With r²SCAN+rVV10, we obtain for Rh$_{3}$Pd$_{2}$PtO$_{6}$ in C2/m (remark: doubtful: it includes the strain energy of another functional's geometry) a mixing energy relative to RhPdO$_{2}$ and RhPtO$_{2}$ in the R$\bar{3}$m structure of 1.249 meV/atom.